DFT results

1. Lu2Pd2Pb (space group No. 127): r²SCAN near-Fermi-level density of states (DOS, window half-width ≈ 0.4 eV) 0.471 states/eV per atom
2. alpha-tantalum metal: r2SCAN+rVV10 near-Fermi-level density of states (DOS, window half-width ≈ 0.4 eV) 1.182 states/eV per atom
3. MoSi3C4 (space group No. 156), neutral Si on the Mo site (Si_Mo), 32-atom cell: PW91 (remark: doubtful: the average over energy may be far from the value at the Fermi level itself, and can even change the other way) near-Fermi-level density of states (DOS, window half-width ≈ 0.4 eV) 0.220 states/eV per atom
4. AlB2-type lutetium diboride: rev-vdW-DF2 near-Fermi-level density of states (DOS, window half-width ≈ 0.4 eV) 0.282 states/eV per atom
5. LiTi3S6 (space group No. 164): r²SCAN (remark: doubtful) near-Fermi-level density of states (DOS, window half-width ≈ 0.4 eV) 0.333 states/eV per atom
6. NbW3S4Se4 (space group No. 156), P replacing Se (P_Se) (site 2 of 4), 25% P: GGA-PBEsol (remark: doubtful: the average over energy may be far from the value at the Fermi level itself, and can even change the other way) near-Fermi-level density of states (DOS, window half-width ≈ 0.4 eV) 0.222 states/eV per atom
7. HfZr5N6 (space group No. 2), Sc replacing Zr (Sc_Zr) (site 2 of 3), 1 in 10: r²SCAN near-Fermi-level density of states (DOS, window half-width ≈ 0.4 eV) 0.301 states/eV per atom
8. NiCuAl (space group Imm2), neutral Al vacancy, 27-atom cell: AM05 near-Fermi-level density of states (DOS, window half-width ≈ 0.4 eV) 0.447 states/eV per atom
9. NbWS2Se2 (space group Pm): GFN1-xTB (tight binding) near-Fermi-level density of states (DOS, window half-width ≈ 0.4 eV) 0.598 states/eV per atom
10. Ti3IrSi4 (space group Pm), neutral Si vacancy (site 4 of 4), 32-atom cell: r²SCAN near-Fermi-level density of states (DOS, window half-width ≈ 0.4 eV) 0.554 states/eV per atom
11. TaGe2 (space group P6222): PBE+rVV10L near-Fermi-level density of states (DOS, window half-width ≈ 0.4 eV) 0.337 states/eV per atom
12. ordered Sn0.125Si0.375Ge0.5 (space group No. 156), P replacing Ge (P_Ge) (site 2 of 4), 1 in 16: r²SCAN near-Fermi-level density of states (DOS, window half-width ≈ 0.4 eV) 0.121 states/eV per atom
13. In2AlNAs2 (space group No. 44), neutral H interstitial defect (H_i), 30-atom cell: LDA near-Fermi-level density of states (DOS, window half-width ≈ 0.4 eV) 0.140 states/eV per atom
14. RhAl3 (space group Pm-3m), neutral Al vacancy, 32-atom cell: GGA-PBE near-Fermi-level density of states (DOS, window half-width ≈ 0.4 eV) 0.294 states/eV per atom
15. Te3Se (space group Im-3m): GGA-PBEsol near-Fermi-level density of states (DOS, window half-width ≈ 0.4 eV) 0.581 states/eV per atom
16. Ga3AlN3P (space group No. 156), neutral Al vacancy (V_Al), 32-atom cell: LDA near-Fermi-level density of states (DOS, window half-width ≈ 0.4 eV) 0.092 states/eV per atom
17. CSi7 (space group No. 38), As replacing C (As_C), 1 in 4: GGA-PBEsol near-Fermi-level density of states (DOS, window half-width ≈ 0.4 eV) 0.124 states/eV per atom
18. Ti5Al2C3 MAX phase, B replacing C (B_C) (site 1 of 2), 16.7% B: LDA near-Fermi-level density of states (DOS, window half-width ≈ 0.4 eV) 0.448 states/eV per atom
19. fcc cobalt, substitutional Pd (Pd_Co), 1 in 27: LDA near-Fermi-level density of states (DOS, window half-width ≈ 0.4 eV) 1.265 states/eV per atom, spin polarization near the Fermi level -43.65 %, cell spin magnetic moment 41.08 Bohr magnetons, largest on-site spin moment 1.611 Bohr magnetons
20. Ag3Cu3Sn2 (space group No. 25), Au replacing Ag (Au_Ag) (site 1 of 2), 8.33% Au: GGA-PBE near-Fermi-level density of states (DOS, window half-width ≈ 0.4 eV) 0.275 states/eV per atom
21. ThPt2 (space group Fd-3m), neutral Th vacancy, 24-atom cell: GGA-PBEsol near-Fermi-level density of states (DOS, window half-width ≈ 0.4 eV) 0.583 states/eV per atom
22. VTaO4 (space group No. 119): r²SCAN (remark: doubtful) near-Fermi-level density of states (DOS, window half-width ≈ 0.4 eV) 0.237 states/eV per atom, spin polarization near the Fermi level 90.13 %
23. WGeSi (space group No. 107), neutral Ge on the W site (Ge_W), 27-atom cell: AM05 near-Fermi-level density of states (DOS, window half-width ≈ 0.4 eV) 0.246 states/eV per atom
24. TiSe2, sheet, under +3% of biaxial strain in its plane: GGA-PBEsol near-Fermi-level density of states (DOS, window half-width ≈ 0.4 eV) 0.260 states/eV per atom
25. TaWSSe3 (space group No. 156), neutral Ta vacancy (V_Ta), 24-atom cell: rev-vdW-DF2 near-Fermi-level density of states (DOS, window half-width ≈ 0.4 eV) 0.299 states/eV per atom
26. ordered Hf0.125Zr0.875N (space group No. 12), Pb replacing Zr (Pb_Zr) (site 2 of 4), 1 in 14: GGA-PBE near-Fermi-level density of states (DOS, window half-width ≈ 0.4 eV) 0.330 states/eV per atom
27. TaWS3Se (space group No. 156), P replacing S (P_S) (site 1 of 3), 8.33% P: PBE+D3(BJ) near-Fermi-level density of states (DOS, window half-width ≈ 0.4 eV) 0.447 states/eV per atom
28. MoN (space group P63/mmc), Ti substituting for Mo (site 1 of 2), under -0.8% of biaxial strain in the (0001) plane, 1 in 16: GGA-PBEsol near-Fermi-level density of states (DOS, window half-width ≈ 0.4 eV) 0.355 states/eV per atom
29. WN (tungsten mononitride) (space group No. 156), neutral N vacancy (V_N), under +1% of biaxial strain in the (0001) plane, 36-atom cell: rev-vdW-DF2 near-Fermi-level density of states (DOS, window half-width ≈ 0.4 eV) 0.467 states/eV per atom
30. HfTe2 (hafnium ditelluride) (space group No. 164), neutral Hf self-interstitial (Hf_i), under +1.2% of biaxial strain in the (0001) plane, 27-atom cell: PBE+D3(BJ) near-Fermi-level density of states (DOS, window half-width ≈ 0.4 eV) 0.356 states/eV per atom
31. PdPtTe2 (space group No. 164), neutral Te on the Pt site (Te_Pt), 36-atom cell: GGA-PBE near-Fermi-level density of states (DOS, window half-width ≈ 0.4 eV) 0.493 states/eV per atom
32. W2B (space group I4/mcm), C substituting for B, 12.5% C: GGA-PBEsol near-Fermi-level density of states (DOS, window half-width ≈ 0.4 eV) 0.550 states/eV per atom